{"formula": "surface reaction RuOF4_ads → RuOF3_ads + F_ads on Ru(0001) with 11.8 × 10¹⁴ cm⁻² of preadsorbed Si", "case": "1.02 nm² cell", "xc": "harmonic transition-state theory on r²SCAN+rVV10//rev-vdW-DF2", "remark": "the same calculation in rev-vdW-DF2 missed its lab check on clean surfaces' barriers; the layer has a lower arrangement that the search missed; the surface itself rearranges; may be too fast, as any rise to the separated fragments isn't counted; further bonds break past the saddle", "reactive sticking coefficient at 300 °C (log10)": 0.0}
{"formula": "surface reaction (CH3)2NNH2_ads → CH3N(CH2)NH2_ads + H_ads on Mo(110) with 10.7 × 10¹⁴ cm⁻² of preadsorbed O", "case": "1.12 nm² cell", "xc": "harmonic transition-state theory on rev-vdW-DF2", "remark": "this method missed its lab check on clean surfaces' barriers; the layer has a lower arrangement that the search missed; the barrier may be too high, as the path starts above the reactants' lowest state; the layer rearranges into a higher form than its reference, and a lower one may exist; any barrier to entering the layer is left out; may be too fast, as any rise to the separated fragments isn't counted", "base-10 logarithm of the reaction probability per incident gas molecule at 300 °C, if not blocked by the layer": -2.2}